First-principles data

r²SCAN gives an H atom (neighbours Zn at 1.69 Å (which has 3 O), Zn at 1.70 Å (2 O); nearest O at 2.85 and 2.89 Å) at an O vacancy holding two H (charge 0; as two H on metals; the missing O was bonded to 1 Ga and 2 Zn; nearest metals Zn at 1.5 Å, Zn at 2.7 Å, Zn at 2.8 Å, Zn at 3.5 Å and Ga at 3.5 Å) in non-crystalline InGaZnO4 (remark: such values missed their lab check, which had only other elements; a learned potential made the glass; the structure isn't a minimum in HSE06; includes a lasting rearrangement of the glass) a quadrupole coupling C_Q of ²H of 0.084 MHz and a field-gradient asymmetry η of 0.01.